{"compound": "(110) face of In0.5Ga0.5As with no adsorbed species", "system": "recoil ejection of In from the surface, one trajectory with 6.059 eV imparted along the outward normal to In lying 0.71 Å below the uppermost atom and held to the surface by 3 In-As bonds, 1.46 nm² surface cell at 0 K", "method": "r²SCAN molecular dynamics", "In restoring force (t = 16.68 fs) [eV/Å]": 1.74, "In restoring force (t = 35.16 fs) [eV/Å]": 2.12, "In restoring force (t = 52.34 fs) [eV/Å]": 1.23, "In restoring force (t = 74.9 fs) [eV/Å]": 0.67, "In restoring force (t = 98.77 fs) [eV/Å]": 0.68, "In restoring force (t = 119.97 fs) [eV/Å]": 0.88}